DFT results

| Formula | System | Theory | Remark | Mg Bader charge [e] | Volume enclosed by the zero-flux surfaces around Mg [Å³] | Magnetic moment of Mg [μ_B] | First-neighbour distance of the Mg atom [Å] |
|---|---|---|---|---|---|---|---|
| Zr-site Mg in amorphous Cu50Zr50 | arithmetic mean over sites | r2SCAN | a learned potential made the glass | 1.52 | 6.2 | 0 | 2.68 |